We ran r2SCAN on the (110) surface of TiAgCuAl (P4mm) (6.0 Å film) and found that its surface energy is 1.6 J/m².
When Ru2PtAl3 (Cmmm) is calculated with HSE06, the density of states within about 0.2 eV of the Fermi level is 0.159 states/eV per atom.
We ran SCAN on the (010) Li1 O3 Ta1 surface (Cmcm, #63) (11.3 Å slab) (remark: doubtful: it includes the strain energy of another functional's geometry) and found that its surface energy is 3.3 J/m².
When the (101) surface of Zr2N2O (I4/mmm) (7.5 Å film) is calculated with SevenNet-0 (machine-learned potential), the surface energy is 0.8 J/m².
We ran HSE06 on the (0001) surface of Nb4W3 (R-3m) (13.0 Å film) and found that its work function is 4.1 eV.
We ran PBEsol+D3(BJ) on a sheet of Sn3GeSSe7 (Cm) (2 layers) (remark: doubtful) and found that its ionization potential is 5.7 eV.
When the (010) surface of Be2CdSe3 (Fdd2) (5.8 Å film) is calculated with r2SCAN, the surface energy is 0.4 J/m².
When Au substituting for Cd in LiCd2GaS4 (I-42m) (1 in 8) is calculated with r2SCAN, the lattice constant a is 5.691 Å, the lattice constant c is 11.12 Å and the change in volume per atom is -0.978 %.
We ran TM on the V_Sn⁰ defect in Nb2 Sn3 Zr3 (P6₃/mcm, #193) (32-atom supercell, referenced to the pure elements) (remark: doubtful: it includes the strain energy of another functional's geometry) and found that its defect formation energy is 4.4 eV.
When the (112̄0) Au4 In3 Sb3 surface (P3m1, #156) (4.6 Å slab) is calculated with r2SCAN, the theoretical band gap is 0.0 eV.
When the (110) surface of V3Ru (Fm-3m) (4.2 Å film) is calculated with r2SCAN, the theoretical band gap is 0.0 eV.
When Nb substituting for Zr in ZrTaO4 (P-1) (1 in 6) is calculated with r2SCAN, the lattice constant a is 4.845 Å, the lattice constant b is 5.778 Å, the lattice constant c is 5.762 Å, the mean distance from the doped site to its 6 nearest neighbours is 2.136 Å and the change in volume per atom is -1.025 %.
When Li1 N4 Nb1 Sc2 (Fmm2, #42) is calculated with HSE06, the mean electron mass is 0.50 electron masses.
We ran PBEsol on the (101̄0) Ag1 Br6 K2 Ni1 surface (R3̄, #148) (6.3 Å slab) and found that its surface energy is 0.2 J/m².
We ran LDA on the (010) surface of Cd2HgTe3 (Imm2) (20.7 Å film) and found that its electron affinity is 4.6 eV.
When Au1 Ba1 Cu2 Pt2 (Cccm, #66) is calculated with SG4, the energy of formation is -0.3 eV per atom.
We ran PBEsol on the (010) ordered In₀.₂₅Ga₀.₇₅P₀.₂₅Sb₀.₇₅ surface (P1, #1) (8.5 Å slab) and found that its electron affinity is 4.0 eV.
We ran SevenNet-0 (machine-learned potential) on the (112̄0) F6 K1 Pt1 surface (R3̄, #148) (11.2 Å slab) and found that its surface energy is 0.1 J/m².
When the Mg_Zn defect in Al2 Cu2 Zn1 (P2/c, #13) (1 out of 6) is calculated with HSE06 (remark: doubtful: it includes the strain energy of another functional's geometry), the substitution energy is 0.1 eV.
We ran HSE06 on the (010) Cu1 O3 V1 surface (Cm, #8) (6.3 Å slab) and found that its theoretical band gap is 0.9 eV.
We ran r²SCAN+rVV10 on the (010) Co2 Ni1 Pt6 surface (Fmmm, #69) (5.6 Å slab) and found that its density of states within about 0.2 eV of the Fermi level is 0.807 states/eV per atom, its spin polarisation near the Fermi level is -50.22 % and its largest spin moment on one atom is 2.267 μB.
When P1 S3 Zn1 (P1̄, #2) is calculated with GLLB-SC (remark: doubtful), the hole mass (harmonic mean over directions) is 0.726 m_e.
We ran r2SCAN on a neutral Ga vacancy (site 1 of 5) in Y3AgGa12 (P4/mmm) (32-atom cell) and found that its mean outward shift of the defect site's first shell of neighbours is -0.066 Å and its largest shift of a host atom is 0.237 Å.
When the Mg_Zn⁰ defect in Mg1 Sr5 Zn2 (Fmmm, #69) (32-atom host supercell) is calculated with HISS, the density of states within about 0.4 eV of the Fermi level is 0.904 states/eV per atom.
We ran LDA on ordered Cs₀.₅Na₂Li₀.₅Bi (P3m1, #156) (remark: doubtful: it includes the strain energy of another functional's geometry) and found that its energy of mixing from CsNa5Bi2 and CsLi5Bi2 in the P3m1 structure is 28.16 meV/atom.
When a nanosheet of Se10 Sn3 V2 (C2/m, #12) (number of layers: 1) is calculated with HSE12s (remark: doubtful: this k-mesh is coarse for a metal), the work function is 6.5 eV.
We ran mBEEF on the Br_Se defect in Se1 Sn1 (I4/mmm, #139) (1 out of 18) (remark: doubtful: it includes the strain energy of another functional's geometry) and found that its substitution energy is 0.1 eV.
We ran B1WC on Ba2 Bi1 Ca2 S1 Sb1 (I4mm, #107) and found that its theoretical band gap is 1.2 eV.
When Al4 O10 Si1 Zr1 (Amm2, #38) is calculated with HSE06 (remark: doubtful), the mean electron mass is 2.11 electron masses.
When Ag2Al (C2/c) is calculated with r2SCAN, the lattice constant a is 8.474 Å, the lattice constant b is 5.016 Å, the lattice constant c is 5.472 Å, the density is 8.163 g/cm³, the mean distance to the nearest neighbour is 2.793 Å and the β of the conventional cell is 121.9 °. In the lab, Ag2Al (Mg type (hP2), P63/mmc) shows a density of 8.12 g/cm³.
We ran HSE03 on Cd substituting for Ga (site 1 of 3) in Sr2Pd3AuGa4 (P-4m2) (1 in 16) and found that its density of states within about 0.4 eV of the Fermi level is 0.431 states/eV per atom.
When In substituting for Cd in BaPt2Cd4 (P42/mnm) (1 in 16) is calculated with MS-PBEl, the density of states within about 0.4 eV of the Fermi level is 0.344 states/eV per atom.